Calculated properties

Crystal & Theory & Shortest interatomic distance across the interface [Å] & Potential step due to the interface dipole [eV] \\
\hline
Ibam Ti6Ge5(011) on Fm-3m CsH(111) & r²SCAN+rVV10 & 1.89 & 2.32 \\